Calculated properties

## cubic scandium nitride (Fm-3m), cleavage on the (110) plane, both surfaces Sc–N terminated, initial interplanar distance 1.59 Å at the cleavage plane
DFT-r2SCAN results
bonds cut per unit area of the cleavage plane: 28.0 per nm²
elastic stiffness C′_33 (x′_3 along the plane normal): 444 GPa

## an extra La atom in densified amorphous SiO2, charge 0, mean over cells' lowest sites
DFT-r2SCAN results
remark: this method missed its lab check; the glass is a bond-switching model
nearest-neighbor distance of La: 2.14 Å

## clean hexagonal La2O3(0001), etch step *OH + *OH → *O + H2O(g) (H2O forming from OH and a neighbouring OH; once the site has reacted with 2 HCl), 1.20 nm² surface cell
rev-vdW-DF2//r2SCAN+rVV10 results
remark: not checked against measurements; other bonds change too
desorption energy of the gas-phase product: 0.66 eV

## Mg/Ta co-substituted Pca2₁ ZrO2 (Mg on 3.12% of cation sites, Ta on 6.25% of cation sites), no applied stress, one quasirandom Zr29Ta2MgO64 supercell, lowest-energy route found for polarity inversion of 32 f.u., path unconstrained
r2SCAN+rVV10 results
remark: not checked against measurements
barrier height for polarization switching: 35.0 meV per formula unit

## Pt on Ti's site in amorphous TiB2, mean over sites
DFT-r2SCAN results
remark: not checked against measurements; a learned potential made the glass; some hops differ from the host atom's; sites were chosen for an easy hop of the host's atom
binding energy to a neighboring Ti vacancy (positive = attractive): 0.10 eV
vacancy-hop activation energy relative to Ti self-diffusion (migration barrier difference minus binding energy): -0.94 eV

## amorphous In-Zn oxide (In:Zn = 5:1), O atom (bonded to 3 In and 1 Zn at 2.00 to 2.23 Å), defect-free, quenched sample 3
r2SCAN with semicore states results
remark: such values missed their lab check; a learned potential made the glass
nuclear quadrupole coupling constant C_Q of ¹⁷O: -3.01 MHz

## bare (111)-oriented copper surface, Cl atom (bonded to Si, and to Cu of the surface; one of 2 alike) of intact adsorbed SiCl3, surface coverage 1.14 nm⁻²
PBEsol ΔSCF on r2SCAN+rVV10 geometries results
remark: its lab check passed, but had no case like this
Cl 2p3/2 binding energy (referenced to the Fermi level, calibrated to one measured line): 198.96 eV

## amorphous-phase TiSi2O6, reaction Ti-O + NH3 → Ti-NH2 + H-O of one molecule with one Ti-O bond, local geometry of one site selected for a low transition state: Ti–O 1.82 Å, Ti–O–Ti 131°, 4 O nearest neighbours at the attacked Ti, 2 Ti at the leaving O
PBE0-D3(BJ) on r2SCAN+rVV10 geometries results
remark: a learned potential made the glass; a higher saddle may lie on the way
computed electronic gap of the cell at k = 0 in the transition state (TS): 5.18 eV

## alpha-gallium nitride, In_Ga-Cd_Ga pair, charge +1, spin 1, about C1 symmetry, nucleus: Cd with 4 N at 2.11 to 2.20 Å, part of the defect, 2.19 Å from the atom with the most spin
r2SCAN on HSE06 geometries results
spin-up minus spin-down electron count in the atom's Voronoi cell: 0.063 electrons

## h-BN (P63/mmc), Mg on B's site next to a vacancy of N, at the measured lattice, charge +1, spin 1/2, about Cs symmetry, nucleus: N with 3 B at 1.44 Å, 2.44 Å from the atom with the most spin, mean of 2 alike
DFT-HSE06 results
¹⁴N HFC principal value A_ii (lowest in magnitude): 3.21 MHz
¹⁴N HFC principal value A_ii (second largest in magnitude): 3.37 MHz
largest-magnitude principal value of the ¹⁴N hyperfine tensor: 8.15 MHz
part of the ¹⁴N hyperfine constant a_iso due to core-electron spin polarization: -1.49 MHz

## ferroelectric orthorhombic hafnium oxide, Ti_Hf-Si_Hf pair, charge -3, spin 3/2, about C1 symmetry, nucleus: Ti with 7 O at 2.19 to 2.40 Å, part of the defect and with the most spin
DD-PBE0 on HSE06 geometries results
remark: a state with opposed spins is lower; the ground state is unsure; the electron may be partly the host's own
spin-up minus spin-down electron count in the atom's Voronoi cell: 1.658 electrons

## rock-salt CaO with 8 Sr for Ca in 16 formula units, one quasi-random cell, stress-free, space group P1, pseudocubic axes a ≤ b ≤ c
r2SCAN+rVV10 results
remark: not checked against measurements
lattice parameter a: 4.969 Å
b-axis length: 4.970 Å
c lattice parameter: 4.970 Å
volume per f.u.: 30.68 Å^3
max. cell-angle deviation from 90°: 0.1 degrees

## bare α-quartz SiO2(0001), closed by siloxane bridges, etch step (*O)SiF3 + H2O(g) → *OH + SiF3(OH)(g) (H2O breaking the last Si-O back bond; once the site has reacted with 3 HF), 1.44 nm² cell
HSE06-D3(BJ)//r2SCAN+rVV10 with a ωB97M-V cluster correction results
remark: not checked against measurements
adsorption energy E_ads before reaction (negative = exothermic): -0.57 eV
energy of reaction for infinitely separated reactants and products: 0.19 eV
reaction energy from separated reactants to adsorbed products: -0.45 eV
desorption energy of the gas-phase product: 0.65 eV

## rutile tin dioxide, In_Sn-F_O pair, energetically preferred configuration in each charge state
DFT-HSE06 results
remark: the supercell may bias an open shell's anisotropy; not checked against measurements
minimum principal component of the elastic dipole tensor, charge state +1, Fermi level at the valence band maximum (positive for expansion): -1.9 eV
elastic dipole P_mid (intermediate eigenvalue, positive for outward expansion of the crystal), charge +1, E_F = VBM: 9.5 eV
largest eigenvalue of the defect force-dipole tensor at charge +1, with the Fermi level at the valence band edge (positive when the defect expands the lattice): 15.9 eV

## amorphous ternary oxide containing gallium and zinc in a mole ratio of 2 to 1, O atom (bonded to 2 Ga and 1 Zn; to 3 Ga and 1 Zn without the defect; 2.64 Å from the defect) at an O vacancy (charge +2; the missing O was bonded to 2 Ga and 2 Zn; nearest metals Ga at 2.2 Å, Zn at 2.4 Å, Ga at 2.4 Å, Zn at 2.7 Å and Zn at 2.8 Å)
DFT-r2SCAN results
remark: such values missed their lab check; a learned potential made the glass
nuclear quadrupole coupling constant C_Q of ¹⁷O: 5.35 MHz
EFG tensor asymmetry: 0.52

## a free-standing (001) film of 6 cation layers cut from tetragonal (P42/nmc) ZrO2, indexed on a 3.6 × 3.6 × 5.2 Å cell, with 2 NH3 taken up on each face per 26 Å² cell
one-shot HSE06 on r2SCAN+rVV10 orbitals and geometries results
remark: not checked against measurements; the bare film is only metastable; it may have no barrier to the lower form; only metastable
energy of adsorption on the initially bare film, per NH3 (negative when energetically favoured): -0.644 eV

## cubic molybdenum(210) surface (Im-3m), 15.5 Å thick slab, relaxed (1×1) surface, cleaved between atomic layers 0.70 Å apart
DFT-r2SCAN results
remark: r2SCAN probably overstates the clean faces' magnetism
electron work function: 4.08 eV
measured: Mo (Im-3m): work function 4.24 eV (mean of literature values)

## orthorhombic disilicon dinitride oxide (Cmc21), Cr_Si defect, N↑ − N↓ equivalent to 3 μB at q = -1 and 4 μB at q = -2
DFT-r2SCAN results
remark: such barriers missed their lab check, and real ones can be far lower
classical barrier for electron capture at charge state -1 (configuration-coordinate diagram): 0.00 eV
Marcus activation energy for electron capture by the defect in charge state -1: 0.00 eV

## zinc cluster (n = 5) on a bare TiC(100) substrate, adsorbed without reacting with the surface
r2SCAN+rVV10 results
remark: this method missed its lab check
heaped or upright form energy, taken relative to the flat-lying form: -0.20 eV

## a free-standing (110) film of 2 cation layers cut from α-PbO2-type (Pbcn) GeO2, indexed on a 4.3 × 5.3 × 4.8 Å cell, bare
one-shot HSE06 on r2SCAN+rVV10 orbitals and geometries results
remark: not checked against measurements; the k-mesh can miss a band edge
E_ea relative to the bulk conduction-band edge (mean of both sides): 5.20 eV

## amorphous indium gallium zinc oxide with an atomic ratio of In:Ga:Zn = 2:3:1, O atom (bonded to 2 In and 1 Ga; 2.79 Å from the defect) at an O vacancy (charge 0; the missing O was bonded to 2 Ga and 1 Zn; nearest metals Ga at 1.5 Å, Zn at 1.8 Å, In at 2.5 Å, Ga at 3.0 Å and Zn at 3.2 Å)
LAK on r2SCAN geometries results
remark: such values missed their lab check; a learned potential made the glass
nuclear quadrupole coupling constant C_Q of ¹⁷O: 5.92 MHz

## SnF4 bulk (I4/mmm), etch reaction SnF4(s) + 2 Hdmae(g) → SnF2(dmae)2(g) + 2 HF(g) (dmae = 2-dimethylaminoethoxide)
r2SCAN+rVV10 results
overall ΔE per removed atom: 0.78 eV

## freestanding (110)-oriented rutile TiO2 (P42/mnm) film 6 cation layers thick, (2×1) surface supercell, unpassivated, 1 Sr_Ti + 1 V_O per 38 Å², dopants in the central layers
one-shot HSE06 on r2SCAN+rVV10 orbitals and geometries results
remark: not checked against measurements; the k-mesh can miss a band edge
ionization potential (IP) at the face with the higher vacuum level: 8.48 eV
ionization energy of the surface with the lower vacuum level: 7.96 eV

## β-Ga2O3 (C2/m), Al on Ga's site next to Mg on Ga's site, charge 0, spin 1/2, on the Ga site with 6 O at a mean 2.00 Å and the Ga site with 6 O at a mean 2.00 Å, about C1 symmetry, nucleus: O with 1 Ga at 1.93 Å, 1 Al at 2.00 Å and 1 Mg at 2.17 Å, with the most spin
r2SCAN on HSE06 geometries results
¹⁷O quadrupolar coupling constant C_Q: -10.6 MHz
spin-up minus spin-down electron count in the atom's Voronoi cell: 0.702 electrons